Formula  Space group  System  Theory  Cubic forces at classical thermal displacements percent of harmonic  Four phonon percent of heat carrying phonons scattering  Tunnelling percent of conductivity
tetragonal Ga2TeSe2  #109  calculated at 600 K  r2SCAN+rVV10  26  20  7